{"formula": "RhAl", "sg": "Pm-3m", "case": "Sn migration by the vacancy mechanism, on Al's site, paired with a vacancy of Al", "xc": "r2SCAN", "QTAIM charge of Sn in the ground-state configuration [e]": 0.73, "m_Sn, lowest-energy state [Bohr magnetons]": 0, "defect-induced volume change upon relaxation, lowest-energy state [Å^3]": 1.6, "shortest Sn–Rh interatomic distance in the most stable configuration [angstrom]": 2.60, "shortest Sn–Al interatomic distance in the most stable configuration [angstrom]": 3.02}
{"formula": "NbC", "sg": "Fm-3m", "case": "Sn migration by the vacancy mechanism, on C's site, paired with a vacancy of C", "xc": "r2SCAN", "net Bader charge of the Sn atom in the transition state [e]": -0.15, "μ(Sn) at the transition state [Bohr magnetons]": 0, "relaxation volume at the saddle point [Å^3]": 24.0, "nearest tin-carbon distance at the transition state [angstrom]": 2.09, "nearest tin-niobium distance at the transition state [angstrom]": 2.52}
{"formula": "alpha-SnO", "sg": "P4/nmm", "case": "Y on Sn's site next to Y on Sn's site, charge 0", "xc": "r2SCAN", "Q_Sn (Bader, single atom at r = 3.8 Å from the defect centre) [e]": 0.96, "average partial charge from Bader analysis of 3 oxygen atoms 4.2 Å away from the defect center [e]": -1.36, "Q_O (Bader, single atom at r = 4.3 Å from the defect centre) [e]": -1.31, "Q_Sn (Bader, single atom at r = 4.5 Å from the defect centre) [e]": 0.88, "Q_Sn (Bader, single atom at r = 4.7 Å from the defect centre) [e]": 1.29, "Q_O (Bader, single atom at r = 4.9 Å from the defect centre) [e]": -1.36}